Calculations on LaYBr3Cl3 [P-6] (+2.25% biaxial strain in the (0001) plane, other dimensions held) with GGA-PBE yield a mean distance to the nearest neighbour of 2.942 Å, a shortest distance from La to its first shell of neighbours of 3.048 Å and a longest distance from La to its first shell of neighbours of 3.205 Å.
With r²SCAN, we obtain for Si7C [P3m1] (on the lattice of Ge7C) a mean distance to the nearest neighbour of 2.269 Å and a mean distance from the Si site to its first shell of neighbours of 2.375 Å.
With GGA-PBEsol, we obtain for SnTe [Fm-3m] (on the lattice of GeTe) a mean distance to the nearest neighbour of 2.948 Å and a mean distance from the Sn site to its 6 nearest neighbours of 2.948 Å.
Calculations on In5GaAsP2Sb3 [Pm, no. 6] ([010], [001] shear strain component = +1.8%) with GGA-PBEsol yield a mean distance to the nearest neighbour of 2.604 Å, a shortest distance from As to its first shell of neighbours of 2.632 Å and a longest distance from As to its first shell of neighbours of 2.665 Å.
Calculations on Si5P6O25 [R-3, no. 148] (ε_biax = +3.6% in the (0001) plane, all other strains zero) with GGA-PBE yield a mean distance to the nearest neighbour of 1.575 Å, a shortest distance from Si to its first shell of neighbours of 1.606 Å and a longest distance from Si to its first shell of neighbours of 1.812 Å.
With r²SCAN, we obtain for a two-dimensional crystal of TiSSe (lattice fixed to that of MoSSe) a mean distance to the nearest neighbour of 2.428 Å, a height between the outermost atoms of 3.373 Å and a mean distance from the Ti site to its 6 nearest neighbours of 2.461 Å.
Calculations on Pd3Cu [Cmmm] (+1.6% biaxial strain in the (001) plane, other dimensions held) with GGA-PBEsol yield a mean distance to the nearest neighbour of 2.706 Å, a shortest distance from Cu to its first shell of neighbours of 2.706 Å and a longest distance from Cu to its first shell of neighbours of 2.735 Å.
With DFT-LDA, we obtain for YGa2AlN4 [Pm] (-2.4% biaxial strain in the (001) plane, other dimensions held) a mean distance to the nearest neighbour of 1.901 Å, a shortest distance from Y to its first shell of neighbours of 2.094 Å and a longest distance from Y to its first shell of neighbours of 2.247 Å.